Simulation summary

We ran PBE+D3(BJ) on In3GaTe2Se2 in P3m1 and found that its calculated HOMO-LUMO gap is 0.065 eV.